Calculated properties

Formula & Symmetry & Functional & Formation enthalpy [eV atom⁻¹] \\
\hline
tetragonal ordered AgIn$_{0.5}$Ga$_{0.5}$Se$_2$ & I$\bar{4}$ & HSE06+D3 & -0.51 \\
monoclinic Ca$_4$Ir$_2$O$_9$ & C2/m & DFT-r2SCAN & -2.05 \\